First-principles data

SOGGA predicts that a substitutional Gd impurity at the Nb site (GdNb) in ilmenite-type LiNbO3 (space group R-3) (on 1 of 8 sublattice sites) (remark: doubtful: it includes the strain energy of another functional's geometry) has a ΔE_sub of 3.06 eV.